Simulation summary

Formula & Symmetry & Case & Functional & Remark & Result \\
\hline
Nb & Im-3m & La on a lattice site (LaNb) & RPBE on r²SCAN geometries & not checked against measurements & heat of solution of La from bulk lanthanum 1.85 eV \\
TaN & P-6m2 & Rh impurity, chemical potentials bounded by the elemental phases or spontaneous vacancy formation, competing compounds not considered & optB86b-vdW on r²SCAN geometries & the same calculation in r2SCAN missed its lab check & equilibrium activation energy Q for diffusion via Ta vacancies in the Ta-rich limit, measured from its lowest-energy site 6.40 eV; equilibrium activation energy for diffusion by the N vacancy mechanism, relative to its most stable site (Ta-rich limit) 8.39 eV; equilibrium activation energy for diffusion by the Ta vacancy mechanism, relative to its most stable site (N-rich limit) 3.73 eV; equilibrium activation energy Q for diffusion via N vacancies in the N-rich limit, measured from its lowest-energy site 16.39 eV \\